First-principles data

1. FePd15Bi4 in P4/mmm, No. 123: r2SCAN formation enthalpy -0.2 eV atom⁻¹
2. NiPdAuSn in F-43m, No. 216: r2SCAN mean Bader atomic volume of nickel 12.3 Å³, mean Bader atomic volume of palladium 15.9 Å³, mean Bader atomic volume of gold 18.4 Å³, mean Bader atomic volume of tin 16.4 Å³
3. Rb2LaAcSe4 in P2/m: r²SCAN+rVV10 effective mass m_n* for electrons 20° away from the a axis 0.60 m_0, conduction-band effective mass along b 0.66 m_0, electron effective mass at 20° from the normal to the ab plane 0.72 m_0
4. KTi2Cl7 in P21/m: r²SCAN+U+rVV10 shifted to the HSE06 gap n(0) 1.86, optical dielectric constant 3.46, optical constant n at 589 nm 1.92, long-wavelength Δn 0.106, double refraction for 589 nm light 0.141, V_d 16
5. HfFe3B2 in P6/mmm: r2SCAN magnetization M 0.7 μB per atom
6. C6H12N2O5S in P-1, No. 2: r²SCAN+rVV10 shear modulus μ 8.4 GPa, modulus of elasticity in tension 22.3 GPa, Poisson's ratio (μ) 0.33, mass per unit volume 1.74 g/cm3, incompressibility K 18.9 GPa, A^U 2.4
7. Y4V2Zn3C3 in C2/c, No. 15: r2SCAN mean Bader charge on yttrium atoms 1.64 e, mean Bader charge on vanadium atoms 1.20 e, mean Bader charge on zinc atoms -0.99 e, mean Bader charge on carbon atoms -1.99 e
8. C20H18S2 in Cmc2_1, No. 36: r²SCAN+rVV10 C 2p orbital occupancy per atom 3.1, H 1s orbital occupancy per atom 0.7, occupied H 1s band center relative to the valence band maximum -5.99 eV, S 3p orbital occupancy per atom 4.1, occupied S 3p band center relative to the valence band maximum -2.96 eV
9. RbLiNpCl6 in P-31c, No. 163: r²SCAN+rVV10 shifted to the HSE06 gap n_⊥c (λ = 589 nm) 1.68, n (E ∥ c, λ = 589 nm) 1.67
10. K3GdNb2O8 in P-3m1, No. 164: r2SCAN Nb 4d orbital occupancy per atom 2.7, occupied Nb 4d band center relative to the valence band maximum -2.57 eV, O 2p orbital occupancy per atom 4.9, occupied O 2p band center relative to the valence band maximum -1.40 eV
11. Zr4Pd2In5 in P2/m, No. 10: r2SCAN mean Bader atomic volume of zirconium 16.4 Å³, mean Bader atomic volume of palladium 21.1 Å³, mean Bader atomic volume of indium 24.8 Å³
12. Cs3CuCl5 in I422, No. 97: r²SCAN+U+rVV10 magnetization M 0.1 μB per atom